Computed values

Calculations on the gas-phase reaction Mo(CO)5(NMe3) → Mo(CO)5 + NMe3 with a collision-limit estimate on ωB97M(2)//PBE0-D3(BJ) (remark: not checked against measurements) yield a log10 of the upper limit to the high-pressure-limit rate constant (s⁻¹) at 200 °C of 2.9. With r²SCAN, we obtain for a freestanding 1.13-nm-thick (101)-oriented thin film of W₂N (space group I4₁/amd) (18 atomic layers, both faces W-terminated and cut 0.94 Å above the next N/W layer, 300 K, current along [010], by projection on atomic spheres) (remark: magnetic here, unlike the bulk, perhaps spuriously; functionals differ widely on its moments) a proportion of the total ballistic conductance G_bal in atomic plane 1 from the top (a plane of tungsten) of 10.7 %, a proportion of the total ballistic conductance G_bal in atomic plane 2 from the top (a plane of tungsten) of 5.2 %, a proportion of the total ballistic conductance G_bal in atomic plane 3 from the top (a plane of nitrogen) of 2.3 %, a proportion of the total ballistic conductance G_bal in atomic plane 4 from the top (a plane of nitrogen) of 1.0 %, a proportion of the total ballistic conductance G_bal in atomic plane 5 from the top (a plane of tungsten) of 6.7 % and a proportion of the total ballistic conductance G_bal in atomic plane 6 from the top (a plane of tungsten) of 7.7 %. With HSE06, we obtain for La incorporated on the Al sublattice complexed with a Cu interstitial defect (La_Al–Cuᵢ) in α-Al₂O₃ (space group R3̄c) (charge 0, spin 1/2, about C1 symmetry) (remark: this charge is never the stable one) an integrated spin density summed over all Al sites of 0.23 electrons, an integrated spin density summed over all Cu sites of 0.28 electrons, an integrated spin density summed over all La sites of 0.08 electrons and an integrated spin density summed over all O sites of 0.41 electrons. With r2SCAN-D4//ωB97X-D3(BJ), we obtain for an intermediate of the gas-phase reaction Hf(N(CH3)2)4 + Si(NH2)4 → Hf(N(CH3)2)3(NH2) + Si(NH2)3(N(CH3)2) (singlet, with both the old and the new bonds; second reactant: a molecular model of an amino group; surface modeled: silicon nitride) (remark: not checked against measurements) an enthalpy at 298 K with respect to the infinitely separated reactants of -64.0 kJ/mol. Calculations on a Zn atom (bonded to 4 O; 3.02 Å from the defect) at interstitial H (charge +1; as a hydroxyl; nearest metals Zn at 2.2 Å, Ga at 2.5 Å, Zn at 2.5 Å, Zn at 2.9 Å and Ga at 3.0 Å) in amorphous Ga-Zn oxide (Ga:Zn = 1:2) with LAK on r2SCAN geometries (remark: such values missed their lab check; a learned potential made the glass) yield a ⁶⁷Zn quadrupolar coupling constant C_Q of -19.3 MHz. With DD-r2SCAN, we obtain for Ga on Si's site next to interstitial Fe in diamond cubic Si (space group Fd-3m) (in its lowest form at each charge) a V_rel (q = 0) of 6.6 Å^3, a dE_f/dε for biaxial strain in the (001) plane, tension positive, q = 0 of -52 meV/%, a strain derivative of the defect formation energy for uniaxial stress along [110] (tensile strain positive), charge state 0, minimum over defect orientations of -30 meV/% and a strain derivative of the defect formation energy for uniaxial stress along [110] (tensile strain positive), charge state 0, maximum over defect orientations of -19 meV/%. With PW6B95-D3(BJ)//ωB97X-D3(BJ), we obtain for the pre-reactive complex in the gas-phase reaction of RhF₆ with CH₃C(O)OH forming Rh(CH₃C(O)O)F₅ and HF (quartet) (remark: not checked against measurements) an enthalpy at 298 K with respect to the infinitely separated reactants of -106.3 kJ/mol. With HISS, we obtain for a Si dangling bond (backed by two O and one Si) with added OH near the interface of SiO2 on Si(001) (model 2) (0.9 Å into the amorphous SiO2 from interface 1) (remark: one site in one model; shallow levels aren't counted; a lower structure may be missing) a charge state of lowest formation energy over the whole Si band gap of 0.00 e.